{"compound": "Si(100)-(2×1) surface with all dimers doubly occupied by Br (one per dimer atom)", "system": "one impact of a neutral 5 eV F atom, incidence normal to the surface, impact site 0.1 Å from the uppermost Si atom, passing 0.77 Å from Br sitting 2.1 Å above the top and 0.10 Å from Si sitting at the top, target at 0 K, depths relative to the host's topmost atom, positive down", "method": "r2SCAN molecular dynamics", "remark": "one trajectory, not a mean", "distance from the impinging particle to its closest neighbor after 1.2 fs of simulation time [angstrom]": 3.40, "distance from the impinging particle to its closest neighbor after 9.7 fs of simulation time [angstrom]": 2.79, "distance from the impinging particle to its closest neighbor after 18 fs of simulation time [angstrom]": 2.20, "distance from the impinging particle to its closest neighbor after 26.5 fs of simulation time [angstrom]": 1.64, "distance from the impinging particle to its closest neighbor after 31.2 fs of simulation time [angstrom]": 1.49, "distance from the impinging particle to its closest neighbor after 40.4 fs of simulation time [angstrom]": 1.85}